Computed values

1. AlAs8Bi2Ga5In4 [C2]: optB88-vdW (remark: doubtful: it includes the strain energy of another functional's geometry) energy relative to the composition-weighted average of In2Al3As4Bi and In2Ga3As4Bi in their I-4m2 forms 4.011 meV per atom